tetragonal Au2Os2TiHf2 (I4/mmm) by DFT-r2SCAN -> heat of formation -0.61 eV atom⁻¹
monoclinic Zn11Mg3O14 (Cm) by r2SCAN+rVV10 -> heat of formation -1.93 eV atom⁻¹
orthorhombic Hf3Ba8Sb4O24 (Cmmm), (111) surface plane by DFT-r2SCAN -> surface energy per unit area 1.15 J m⁻²
tetragonal V4Al6Ca5O24 (I4122), (001) surface plane by DFT-r2SCAN (remark: may be polar) -> surface energy per unit area 1.12 J m⁻²